- half-Heusler HfIrAs (F-43m): PET-OMat-S (machine-learned potential) bulk modulus 173 GPa